## Hf-substituted wurtzite Al<sub>0.75</sub>Sc<sub>0.25</sub>N (cation-site fraction 6.25%) with compensating cation vacancies (cation-site fraction 2.08%), biaxially strained (-2%) (0001) film, single Al<sub>32</sub>Sc<sub>12</sub>Hf<sub>3</sub>N<sub>48</sub> SQS, coherent polarization reversal through the layered hexagonal phase
r2SCAN+rVV10 results
remark: this method missed its lab check; real films switch at far lower fields
intrinsic coercive field from the maximum slope of the switching path, forward: 28.0 MV/cm
intrinsic coercive field from max. dE/dP along the path, backward switching: 27.6 MV/cm

## gaseous AsCl2(NCO), name: dichloro(isocyanato)arsine
binary-encounter-Bethe (BEB) theory on G0W0 levels//ωB97X-D3(BJ) results
remark: not checked against measurements
total cross section for ionization by electron impact at 100 eV: 14.1 Å²
total cross section for ionization by electron impact at 200 eV: 11.2 Å²
total cross section for ionization by electron impact at 500 eV: 6.58 Å²
total cross section for ionization by electron impact at 1000 eV: 3.98 Å²

## clean InP(110), reaction Zn(CH3)2(g) → ZnCH3* + CH3* (dissociative adsorption; ZnCH3 goes to the P atom and CH3 to the In atom) at two top atoms that face each other across a trough (bare In and bare P), 1.47 nm² cell
ωB97M-V//r2SCAN+rVV10 results
remark: r2SCAN+rVV10 missed its lab check on barriers
activation energy from the adsorbed state: 0.30 eV
ΔE<sub>TS</sub> with reactants at infinite separation as reference: -0.66 eV
reverse barrier: 0.20 eV
overall barrier height, largest energy difference between any state and a later, higher one: 0.30 eV

## Ge–Si bond cleavage in GeH(OH)<sub>2</sub>-SiH<sub>3</sub> (SiGe cluster model) by HF<sub>2</sub>⁻ and NH<sub>4</sub>⁺ in aqueous solution, associative mechanism, 3 additional explicit waters, preformed etchant complex at 1 mol/L
ωB97M-V/C-PCM//B3LYP-D4 results
remark: this method missed its lab check; the change with temperature is unreliable; ωB97M-V's barriers for Ge and SiGe are far above those from measured etch rates
log10 of the Eyring rate constant per bond (s⁻¹) at 80 °C and 1 M preassociated etchant: -11.3

## bixbyite In<sub>2</sub>O<sub>3</sub>, substitutional carbon on the oxygen site (C<sub>O</sub>), total spin moment of 1 μB in the +3 charge state and 0 μB in the +2 charge state
HISS results
remark: it has rearranged away from the named sites; a lower state was found; one charge is never the lowest (negative U); the host also self-traps holes; such values missed their lab check
FWHM at 0 K of the luminescence from hole capture by a centre of charge +2: 0.37 eV

## clean (111) surface of rhodium, Mo atom (bonded to O and 4 Cl, and to Rh of the surface) of intact adsorbed MoOCl4, surface coverage 1.01 nm⁻²
RPBE ΔSCF on r2SCAN+rVV10 geometries results
remark: its lab check passed, but had no case like this; its calibration, in a metal, may not carry over; at best metastable, as a reacted form is lower; less sure for a transition metal in a compound
Mo 3d5/2 BE (vs. E<sub>F</sub>, one-point calibration to experiment): 229.03 eV

## Nb<sub>3</sub>Al (Pm-3n), substrate-free layer, 0.72 nm thick, parallel to the (100) plane, 5-atomic-layer film, mixed Al–Nb termination at each surface
r2SCAN results
remark: this method missed its lab check on elements' work functions; magnetic here, unlike the bulk, perhaps spuriously
WF: 4.20 eV

## Mo (Im-3m), ordered In-for-Mo substitution (1 per 16 Mo sites), neutral Mo<sub>15</sub>In supercell, space group Pm-3m, uniaxial tension along [100], transverse stresses relaxed
PBEsol results
remark: not checked against measurements; earlier instabilities weren't tested
ideal tensile strength σ<sub>ideal</sub> at the first Cauchy stress maximum: 22.5 GPa
engineering strain corresponding to the ideal tensile strength: 11.2 %
Δσ<sub>ideal</sub>/σ<sub>ideal</sub>(pure host): -25.5 %

## nitrogen on the oxygen site near the interface of a-Al<sub>2</sub>O<sub>3</sub> on a-In<sub>3</sub>GaZn<sub>2</sub>O<sub>8</sub>, d = 0.1 Å from interface 1 into a-In<sub>3</sub>GaZn<sub>2</sub>O<sub>8</sub>, first shell 1 Al / 1 Ga / 1 In
r2SCAN results
remark: one site in one model; shallow levels aren't counted; includes a wider rearrangement of the stack; a more oxidized form may be more stable; its depth differs with its charge
equilibrium charge state for E<sub>F</sub> = E<sub>VBM</sub> of a-In<sub>3</sub>GaZn<sub>2</sub>O<sub>8</sub>: 5 e
thermodynamically stable charge state for E<sub>F</sub> at the a-In<sub>3</sub>GaZn<sub>2</sub>O<sub>8</sub> CBM: -1 e

## wurtzite GaN (P6<sub>3</sub>mc), pair made of substitutional manganese on the gallium site and the gallium vacancy (Mn<sub>Ga</sub>–V<sub>Ga</sub>), charge +1, spin 2, about C1 symmetry, nucleus: Ga with 4 N at 1.92 to 1.95 Å, 5.57 Å from the atom with the most spin
HSE06 results
remark: a state with opposed spins is lower; the ground state is unsure; the isotropic part lacks core polarization
A<sub>iso</sub>(⁶⁹Ga): -24.9 MHz
⁶⁹Ga anisotropic hyperfine parameter b (A∥ = a + 2b): -0.18 MHz

## Si-Si bond oxidation of SiH(OSiH<sub>3</sub>)<sub>2</sub>-SiH<sub>3</sub> (cluster model of silicon's native oxide) by H<sub>2</sub>O<sub>2</sub> with NH<sub>3</sub> in aqueous solution, 3 additional explicit water molecules, 1 M preassociated etchant, stepwise oxidation
ωB97M-V/SMD//B3LYP-D4 results
remark: this method missed its lab check
relative electronic energy of the pre-reactive complex (separated reactants set to zero): -30.7 kJ/mol
electronic energy of the adduct intermediate relative to the separated reactants: -56.0 kJ/mol
ΔE(TS2) relative to separated reactants, Si-O formation with Si-Si and O-O cleavage and H transfer: -19.8 kJ/mol
electronic energy of the exit-channel complex relative to the separated-reactant asymptote: -598.4 kJ/mol

## single In atom adsorbed on bare Si(100) in the p(2×2) asymmetric-dimer reconstruction
PBEsol results
remark: the same calculation in r2SCAN+rVV10 missed its lab check on barriers; the search for paths was incomplete; a saddle lies slightly off the traced path
lowest hopping diffusion barrier: 0.267 eV
second-lowest directional hopping barrier for surface diffusion: 0.407 eV

## clean m-ZrO<sub>2</sub>(001), etch step PF3(g) → F (on 2 Zr) + PF2 (on 1 O and 1 Zr), with the surface's Zr-O parted (PF3 breaking its P-F bond), cell area 1.07 nm²
RPBE//r2SCAN+rVV10 results
remark: not checked against measurements; the surface is metastable, as it has a lower form
activation energy from the adsorbed state: 0.16 eV
saddle-point energy relative to the separated reactants: 0.33 eV
reverse barrier: 2.18 eV
maximum energy climb along the reaction path, from any state to a later one: 0.33 eV

## Ge-I, pair made of a germanium vacancy and a fluorine interstitial (V<sub>Ge</sub>–F<sub>i</sub>), at the measured lattice, charge 0, spin 1/2, about Cs symmetry, nucleus: Ge with 4 Ge at 2.44 to 2.47 Å, 6.08 Å from the atom with the most spin, mean of 2 alike
r2SCAN on HSE06 geometries results
remark: sensitive to the k-mesh; the isotropic part lacks core polarization
⁷³Ge Fermi contact hyperfine interaction: -16.5 MHz
⁷³Ge axial hyperfine parameter b (defined by A∥ = a + 2b): -0.72 MHz

## wurtzite AlN (P63mc), B on Al's site next to interstitial N, charge +3, Cs symmetry, local vibrational mode: the 5th highest of 5, mostly of atoms other than the defect's N and B, in a phonon gap
r2SCAN results
remark: its lab check passed, but had no case like this; the structure may be metastable in r2SCAN
¹¹B→¹⁰B isotope shift of the harmonic frequency for the defect's B atom: 2.1 cm-1

## amorphous In-Ga-Zn oxide (In:Ga:Zn = 3:2:1), O atom (bonded to 3 In; 2.91 Å from the defect) at an O vacancy holding one H (charge -1; as H on metal; the missing O was bonded to 2 In, 1 Ga and 1 Zn; nearest metals Ga at 1.9 Å, Zn at 2.1 Å, In at 2.2 Å, In at 2.4 Å and In at 3.6 Å)
LAK on r2SCAN geometries results
remark: such values missed their lab check; a learned potential made the glass; it may ionize in a larger cell; metals trap two of the electrons, and in HSE06 such forms are almost never as stable as charge +1
¹⁷O C_Q: 4.94 MHz

## OH⁻-mediated Si–O bond scission in aqueous SiF<sub>3</sub>-OAl(OH)<sub>2</sub>(H<sub>2</sub>O) (a molecular model of aluminum silicate), 3 added explicit waters, c(etchant) = 1 mol/L, along the associative path
LC-ωPBE-D3(BJ)/SMD//B3LYP-D4 results
remark: this method missed its lab check; includes the metal's uptake of water; the metal may hold too few waters; forms with a further bridge, which can be much lower, were left out
complexation free energy at 25 °C (reactant complex minus separated reactants): -67.7 kJ/mol
G(TS1) − G(separated reactants) for Si–O formation at 25 °C: -52.1 kJ/mol
G<sub>rel</sub> of the 1st intermediate (adduct, T = 25 °C, referenced to separated reactants): -61.3 kJ/mol
Gibbs free energy of TS2 (2 H transfers) relative to the separated reactants at 25 °C: -49.6 kJ/mol
free energy of intermediate 2 (an adduct) with respect to the isolated reactants at 25 °C: -69.2 kJ/mol
relative Gibbs energy of the third transition state (hydrogen transfer, 25 °C, separated reactants = 0): -61.2 kJ/mol

## α-Al<sub>2</sub>O<sub>3</sub>, pair made of substitutional gallium on the aluminum site and the aluminum vacancy (Ga<sub>Al</sub>–V<sub>Al</sub>), charge -2, spin 1/2, about C1 symmetry, nucleus: O with 3 Al at 1.77 to 1.85 Å, 2.71 Å from the atom with the most spin
DD-PBE0 on HSE06 geometries results
isotropic ¹⁷O hyperfine constant A<sub>iso</sub>: -4.76 MHz
A<sub>dip</sub>(¹⁷O) (A∥ = A<sub>iso</sub> + 2A_dip): -3.85 MHz
C<sub>Q</sub>(¹⁷O): 3.93 MHz
Voronoi atomic spin population ρ: 0.019 electrons

## P-doped Si<sub>3</sub>Ge (P-4m2, 1.04% of Si sites substituted, 3.8×10²⁰ cm⁻³), ordered alloy, periodic neutral doping, site next to 4 Si atoms, host r2SCAN lattice (no dopant-induced strain), site symmetry -42m, without spin-orbit coupling
HSE06 on r2SCAN geometries results
remark: this method missed its lab check; another form is close in energy, and other methods may prefer it
calculated change in the gap between the host-like VBM and CBM on doping: -0.012 eV

## F-43m GaP containing 3.9×10²⁰ cm⁻³ of Te_P defects (1.56% of P sites), periodically repeated neutral dopants, lattice constants fixed at the undoped r2SCAN values
r2SCAN results
remark: not checked against measurements
difference in Fermi level depth in the conduction band (with SOC minus without, undoped host, rigid bands, equal electron count): 0.000 eV

## reconstruction of the F-bearing fluorinated (-111) facet of m-HfO<sub>2</sub>, after HF adsorption (4.6 molecules nm⁻²), cell area 1.31 nm²
r2SCAN+rVV10 results
remark: a rebuilt layer, which a real surface needn't reach; from a provisional projection
bond-averaged H-O ICOHP for added H atoms with O coordination number 1: -8.87 eV
avg. H-O bond order from ICOBI, added H on 1 O: 0.70

## the reaction Al(N(CH3)2)(Cp)* → Al(N(CH3)2)* + (Cp)* on Al/Cu-terminated η2-CuAl(001) (axes b < c < a)
r2SCAN+rVV10//rev-vdW-DF2 results
remark: this method puts whole depositions too far uphill
reaction energy E<sub>rxn</sub>, non-interacting separate adsorbates: -0.13 eV

## amorphous Sc<sub>2</sub>O<sub>3</sub> network, one Ar atom
r2SCAN on r2SCAN+rVV10 geometries results
remark: not checked against measurements; a learned potential made the glass; in some cells a lower path may be missing, or what the saddle joins is unconfirmed, or the top is approximate, as no saddle converged, or the gas only turns or shifts at the saddle
permeation energy barrier ΔE<sub>perm</sub> (top of the easiest pathway through the glass, with the free gas as zero), median value for 5 cells: 5.15 eV
energy barrier for diffusion along the easiest path through the glass (highest point minus lowest-energy site, median of 5 supercells): 3.19 eV

## F_O in amorphous In-Ga-Zn-O (In:Ga:Zn = 3:1:2), site-averaged value
r2SCAN results
remark: a learned potential made the glass; not checked against measurements; the sites that gave a value needn't be typical; some of the neutral vacancies are shallow in r2SCAN, and may ionise in a larger cell
Fermi level, counted upwards from the conduction band minimum, at which the ion takes two electrons and parts into a neutral O vacancy and a distant ion (charge +1): 0.79 eV

## adlayer of dmap on Al-terminated NiAl(100), 1.49 nm² cell, dmap: 1-dimethylamino-2-propoxide
rev-vdW-DF2 results
remark: not checked against measurements; a forced packing, past saturation
integral formation energy per adsorbate at 5.4 nm⁻² coverage, vs. CH<sub>4</sub>(g), H<sub>2</sub>O(g), NH<sub>3</sub>(g) and H<sub>2</sub>(g): 3.42 eV
integral formation energy per adsorbate at 6.0 nm⁻² coverage, vs. CH<sub>4</sub>(g), H<sub>2</sub>O(g), NH<sub>3</sub>(g) and H<sub>2</sub>(g): 3.88 eV

## perovskite SrTiO<sub>3</sub> with 2 Sr replaced by Nd and 2 Ti by Al in a supercell of 8 formula units, one quasi-random structure, cell and atomic positions fully optimized
HSE06 on r2SCAN+rVV10 geometries results
remark: not checked against measurements; the frozen 4f shell biases this method
excess energy over a mechanical mixture of 0.75 perovskite SrTiO<sub>3</sub> and 0.25 perovskite NdAlO<sub>3</sub>: 72.3 meV per formula unit

## a-In–Ga–Zn–O with cation ratio In:Ga:Zn = 2:1:2, O atom (bonded to 1 In, 1 Ga and 1 Zn; 3.12 Å from the defect) at interstitial H (charge -1; as a hydroxyl; nearest metals Zn at 2.5 Å, In at 2.8 Å, In at 3.0 Å, In at 3.1 Å and Zn at 3.2 Å)
LAK on r2SCAN geometries results
remark: such values missed their lab check; a learned potential made the glass; metals trap two of the electrons, and in HSE06 such forms are almost never as stable as charge +1
¹⁷O C_Q: 4.16 MHz

## β-Si<sub>3</sub>N<sub>4</sub>(10-10) with surface densities of 4.5 nm⁻² NH<sub>2</sub> and 4.5 nm⁻² NH, following replacement of 1.5 nm⁻² NH<sub>2</sub> with Br, cell area 1.32 nm²
HSE06//r2SCAN+rVV10 results
valence band edge of the top half of the slab, referenced to the vacuum level: -6.02 eV
local LUMO energy in the slab's upper half (vacuum level as zero): -1.01 eV

## SiO<sub>2</sub>(101) (α-cristobalite, 4.9 single silanols/nm²), reaction La-O-H* + SiH(NMe2)3 → La-O-SiH(NMe2)2* + HNMe2 (next cycle's ligand exchange; following O-H* + LaCp3 → O-La(C5H5)2* + CpH and then O-La(C5H5)2* + H2O → O-La(C5H5)(OH)* + CpH and then O-La(C5H5)(OH)* + H2O → O-La(OH)2* + CpH; the grafted La is bonded to two O and two OH of the surface), simulation cell of area 1.63 nm²
transition-state theory on rev-vdW-DF2//r2SCAN+rVV10 results
remark: r2SCAN+rVV10 missed its lab check on barriers; a higher saddle may lie on the way; the reference surface relaxed to a lower form; the starting fragment isn't quite the equation's
log10 of the rate constant (s⁻¹) for reaction from the adsorbed state at 100 °C: 5.7
log10 of the rate constant (s⁻¹) for reaction from the adsorbed state at 200 °C: 7.2
log10 of the rate constant (s⁻¹) for reaction from the adsorbed state at 300 °C: 8.1
log10 of the rate constant (s⁻¹) for reaction from the adsorbed state at 400 °C: 8.8

## Ir adatom on Ag(100)
r2SCAN+rVV10 results
remark: functionals disagree on its spin
adatom–surface-atom exchange energy: -1.161 eV

## 2H-CdSe (P6₃mc) doped with Cl at 6.25% of the Se sites (1.1×10²¹ Cl per cm³), ordered doping with neutral centers, lattice parameters constrained to undoped r2SCAN+rVV10 values, excluding spin-orbit coupling
LAK on r2SCAN geometries results
remark: the same calculation in HSE06 missed its lab check
ε<sub>F</sub> − ε<sub>v</sub>: 2.688 eV
increase in the optical gap ΔE<sub>g</sub>,opt: 1.300 eV
electron optical effective mass: 0.479 m₀
unscreened plasma frequency: 1.78 eV

## cubic Y<sub>2</sub>O<sub>3</sub>, substitutional iron on the yttrium site (Fe<sub>Y</sub>), charge -1, spin 2, on the Y site with 6 O at a mean 2.28 Å, about Ci symmetry, nucleus: O with 3 Y at 2.22 to 2.28 Å and 1 Fe at 2.30 Å, 2.3 Å from the atom with the most spin, mean of 4 alike
r2SCAN on HSE06 geometries results
remark: in a test radical the isotropic part was over 25% off the all-electron value
isotropic ¹⁷O hyperfine constant A<sub>iso</sub>: -7.80 MHz
A<sub>dip</sub>(¹⁷O) (A∥ = A<sub>iso</sub> + 2A_dip): -1.59 MHz